First-principles data

Formula  System  Functional  Si-O Wiberg bond order (bond to the leaving group)  Intrinsic atomic orbital charge on the central Si [e]  Intrinsic atomic orbital charge on the leaving O [e]
second intermediate in the aqueous cleavage of the Si-O bond of Si(CH2Cl)(CH3)2-OSiH3 (a cluster model of a silylated oxide or low-k film) by water  3 further explicit waters, in pure water, associative path; at this point: adduct  ωB97M-V/SMD//B3LYP-D4  0.41  1.54  -1.01